crystal & space group & theory & volume [Å³ per atom] \\
\hline
Ca2AuPd & P4/mmm, tetragonal & DFT-PBEsol & 21.9 \\